Calculated properties

Task: estimate the DFT-HSE06 result for AgBa₂O₄ (I4/mmm, No. 139).
Answer: electronic DOS in a window of about ±0.2 eV centered on the Fermi energy 0.066 states/eV per atom

Q: What does DFT-r2SCAN give for Zn₄TiZr₅(110) surface (P4/mmm, No. 123) (4.6 Å film)?
A: The electronic DOS in a window of about ±0.2 eV centered on the Fermi energy is 0.870 states/eV per atom.

Q: What does DFT-PBEsol give for CmAs(001) surface (Fm3̄m, No. 225) (8.7 Å film)?
A: The electronic DOS in a window of about ±0.2 eV centered on the Fermi energy is 0.143 states/eV per atom and the largest on-site spin moment is 6.668 Bohr magnetons.

Task: estimate the r²SCAN+rVV10 result for the (10-10) surface of Sr2Au3Ga6 (P-62m) (20.3 Å film).
Answer: electronic DOS in a window of about ±0.2 eV centered on the Fermi energy 0.376 states/eV per atom

Q: What does DFT-PBEsol give for the (100) surface of GdCoSi3 (I4mm) (4.0 Å film)?
A: The electronic DOS in a window of about ±0.2 eV centered on the Fermi energy is 0.840 states/eV per atom, the spin polarization near the Fermi level is -2.34 % and the largest on-site spin moment is 6.951 Bohr magnetons.

Task: estimate the DFT-r2SCAN result for a (010) film of Al2Cu (about 8 Å thick ({110} on the underlying cubic axes), with Ni for the outermost Cu).
Answer: electronic DOS in a window of about ±0.2 eV centered on the Fermi energy 0.341 states/eV per atom

Task: estimate the OFR2 result for ZnNiAs (P4/nmm, No. 129).
Answer: electronic DOS in a window of about ±0.2 eV centered on the Fermi energy 0.447 states/eV per atom

Task: estimate the WC result for VGe₂(100) surface (I4/mmm, No. 139) (8.1 Å film).
Answer: electronic DOS in a window of about ±0.2 eV centered on the Fermi energy 0.667 states/eV per atom, spin polarization near the Fermi level 8.76 % and largest on-site spin moment 1.744 Bohr magnetons

Task: estimate the DFT-r2SCAN result for Zn₂CuY₃Mg₃(101̄0) surface (P6̄2m, No. 189) (12.8 Å film).
Answer: electronic DOS in a window of about ±0.2 eV centered on the Fermi energy 0.939 states/eV per atom

Q: What does HISS give for ZnBa(101̄0) surface (P6₃/mmc, No. 194) (12.0 Å film)?
A: The electronic DOS in a window of about ±0.2 eV centered on the Fermi energy is 0.670 states/eV per atom.

Task: estimate the DFT (LDA) result for InNi₂La₂ (P4/mbm, No. 127).
Answer: electronic DOS in a window of about ±0.2 eV centered on the Fermi energy 0.687 states/eV per atom

Task: estimate the DFT (LDA) result for Ag₂Au₆Mn(001) surface (C2/m, No. 12) (16.4 Å film).
Answer: electronic DOS in a window of about ±0.2 eV centered on the Fermi energy 0.356 states/eV per atom, spin polarization near the Fermi level -15.84 % and largest on-site spin moment 4.131 Bohr magnetons

Q: What does SOGGA give for a thin (110)-oriented layer of AlRu₄Ta₂Ti (about 9 Å thick, with Ir for the outermost Al)?
A: The electronic DOS in a window of about ±0.2 eV centered on the Fermi energy is 0.728 states/eV per atom.

Task: estimate the WC result for Pt₂MoGe₃(110) surface (Pmc2₁, No. 26) (10.1 Å film).
Answer: electronic DOS in a window of about ±0.2 eV centered on the Fermi energy 0.446 states/eV per atom

Task: estimate the r²SCAN+rVV10 result for an ultrathin sheet of NiFeTe (P3̄m1, No. 164) (2 layers).
Answer: electronic DOS in a window of about ±0.2 eV centered on the Fermi energy 0.564 states/eV per atom and spin polarization near the Fermi level -0.19 %

Task: estimate the optB86b-vdW result for the (001) surface of AuCu2 (I41/amd) (11.5 Å film).
Answer: electronic DOS in a window of about ±0.2 eV centered on the Fermi energy 0.269 states/eV per atom

Q: What does DFT-r2SCAN give for CuCoRu₂(112̄0) surface (P6̄m2, No. 187) (7.8 Å film)?
A: The electronic DOS in a window of about ±0.2 eV centered on the Fermi energy is 1.057 states/eV per atom, the spin polarization near the Fermi level is -0.16 % and the largest on-site spin moment is 2.041 Bohr magnetons.

Q: What does HSEsol+SOC give for GaRuMg (I4mm, No. 107)?
A: The electronic DOS in a window of about ±0.2 eV centered on the Fermi energy is 0.295 states/eV per atom and the Fermi-surface average of v_F is 6.542 10⁵ m/s.

Q: What does SOGGA give for AlRu₂Sc₃ (P4/mmm, No. 123)?
A: The electronic DOS in a window of about ±0.2 eV centered on the Fermi energy is 0.509 states/eV per atom.

Task: estimate the DFT-r2SCAN result for Zn₃LaCa₂(110) surface (P4/mmm, No. 123) (10.2 Å film).
Answer: electronic DOS in a window of about ±0.2 eV centered on the Fermi energy 0.860 states/eV per atom

Q: What does DFT-r2SCAN give for WZr₂Si₂(100) surface (P4/mbm, No. 127) (6.7 Å film)?
A: The electronic DOS in a window of about ±0.2 eV centered on the Fermi energy is 0.867 states/eV per atom.

Q: What does r²SCAN+SOC give for AgMo₅ (C2/m, No. 12)?
A: The electronic DOS in a window of about ±0.2 eV centered on the Fermi energy is 0.575 states/eV per atom.

Task: estimate the WC result for the (100) surface of Co3PdNi3 (I4mm) (5.0 Å film).
Answer: electronic DOS in a window of about ±0.2 eV centered on the Fermi energy 1.401 states/eV per atom, spin polarization near the Fermi level -78.60 % and largest on-site spin moment 1.933 Bohr magnetons

Task: estimate the DFT (LDA) result for Cr₄V₅(100) surface (I4/mmm, No. 139) (8.7 Å film).
Answer: electronic DOS in a window of about ±0.2 eV centered on the Fermi energy 1.280 states/eV per atom

Q: What does DFT-HSE06 give for Zr₅C₄N(010) surface (Immm, No. 71) (7.0 Å film)?
A: The electronic DOS in a window of about ±0.2 eV centered on the Fermi energy is 0.164 states/eV per atom.

Task: estimate the DFT-HSE06 result for AgPtLa₂Mg₄(010) surface (Amm2, No. 38) (8.8 Å film).
Answer: electronic DOS in a window of about ±0.2 eV centered on the Fermi energy 0.569 states/eV per atom

Q: What does HLE17 give for the (100) surface of Hf2Co2Au (P4/mbm) (3.5 Å film)?
A: The electronic DOS in a window of about ±0.2 eV centered on the Fermi energy is 0.668 states/eV per atom and the largest on-site spin moment is 1.408 Bohr magnetons.

Q: What does DFT-HSE06 give for Al₃Rh(0001) surface (P6₃/mmc, No. 194) (15.5 Å film)?
A: The electronic DOS in a window of about ±0.2 eV centered on the Fermi energy is 0.407 states/eV per atom.

Q: What does rev-vdW-DF2 give for a (110) film of WRu2Si (about 8 Å thick (on the ordered crystal's own axes))?
A: The electronic DOS in a window of about ±0.2 eV centered on the Fermi energy is 0.756 states/eV per atom.

Task: estimate the DFT-PBEsol result for NiSr₂Ge(112̄0) surface (R3m, No. 160) (10.5 Å film).
Answer: electronic DOS in a window of about ±0.2 eV centered on the Fermi energy 0.901 states/eV per atom

Q: What does WC give for CoPt3 (I4/mmm)?
A: The electronic DOS in a window of about ±0.2 eV centered on the Fermi energy is 1.310 states/eV per atom, the Fermi-surface average of v_F is 3.073 10⁵ m/s, the spin polarization near the Fermi level is -24.54 % and the largest on-site spin moment is 1.952 Bohr magnetons.
As measured, CoPt3 (Cu3Au type, Pm-3m) has an ordered moment of 1.64 μB (for Co, atomically ordered).

Task: estimate the DFT-PBEsol result for Zn₂NiSc₃(110) surface (P4/mmm, No. 123) (9.1 Å film).
Answer: electronic DOS in a window of about ±0.2 eV centered on the Fermi energy 0.887 states/eV per atom